Computed values

4H-silicon carbide, C(Si)-F(C) pair, 4H polytype, charge 0, spin 1/2, on the hexagonal site of Si and the quasi-cubic site of C, about Cs symmetry, nucleus: Si with 4 C at 1.89 to 1.93 Å, 3.02 Å from the atom with the most spin, mean of 2 alike by PBEsol on HSE06 geometries (remark: the isotropic part lacks core polarization) → isotropic hyperfine interaction with the ²⁹Si nucleus -21.5 MHz, ²⁹Si dipolar hyperfine coupling T (A∥ = a_iso + 2T) -1.46 MHz
diamond cubic Si in Fd-3m, In on Si's site next to interstitial Cr, charge 0, spin 5/2, about C3v symmetry, nucleus: Si with 4 Si at 2.35 to 2.36 Å, 4.52 Å from the atom with the most spin, mean of 3 alike by DD-PBE0 on HSE06 geometries (remark: the isotropic part lacks core polarization) → isotropic hyperfine interaction with the ²⁹Si nucleus -3.76 MHz, ²⁹Si dipolar hyperfine coupling T (A∥ = a_iso + 2T) -0.19 MHz